formula & symmetry & theory & result \\
\hline
SrCaRu2O6 & P4/mmm & SevenNet-0 (machine-learned potential) & ΔE$_{f}$ -1.73 eV atom⁻¹ \\
Cd2Sc3AlO8 & R-3m & SevenNet-l3i5 (machine-learned potential) & mean atomic volume 12.7 Å^3/atom \\